Crystal	Space group	System	Functional	Remark	Result	expt.
W$_3$Ta$_3$N$_4$	P4mm	-	WC	-	theoretical band gap 0.00 eV	-
AlGaSc$_2$O$_6$	Cm	-	GGA-PBEsol	-	mean electron effective mass 0.57 m_e	-
Sn$_3$Se$_4$S$_2$	-	ultrathin sheet, +2% uniaxial strain in its plane, at right angles to a shortest lattice vector	GGA-PBE	-	theoretical smallest direct gap 1.108 eV	-
AlScO$_3$	P6$_3$/mmc	-	r²SCAN	-	mean electron effective mass 1.42 m_e	-
ZnMgO$_2$	R3m	-1% biaxial strain in the (10-10) plane	GGA-PBE	-	energy relative to the unstrained cell 1.565 meV/atom; mean in-plane stress, positive in tension -1.894 GPa	-
CuAu-ordered InGaSb2	P-4m2	-1.2% uniaxial strain along [100]	MACE-MPA-0 (machine-learned potential)	-	volume 32.7 Å³/atom	-
AlMn	Pm$\bar{3}$m	-	GGA-PBE	not the ground state	density 5.174 g/cm³; mean distance to the nearest neighbour 2.575 Å; lattice constant a 2.974 Å; mean distance from the Al site to its 8 nearest neighbours 2.575 Å	a = 2.98 Å (CsCl type); AlMn (τ (L1_0), P4/mmm): density = 5.2 g/cm³
CaSrAsI	Pmm2	+1% biaxial strain in the (001) plane	r²SCAN	-	mean electron effective mass 0.32 m_e	-
TiZr$_3$Ba$_4$O$_{12}$	P4/mmm	-	MACE-MPA-0 (machine-learned potential)	-	volume 14.9 Å³/atom	-
TaScO$_4$	Pc	-	GGA-PBEsol	-	lattice constant a 5.011 Å; lattice constant b 5.074 Å; lattice constant c 5.141 Å; density 7.464 g/cm³; mean distance to the nearest neighbour 1.998 Å; β of the conventional cell 99.28 °	-
Bi2O2Se	I4/mmm	-1.6% biaxial strain in the (001) plane	HSE06@PBE	-	theoretical band gap 1.42 eV	-
MoW$_3$S$_6$Te$_2$	Pm	-0.75% biaxial strain in the (001) plane	PBE+D3(BJ)	-	volume 19.0 Å³/atom	-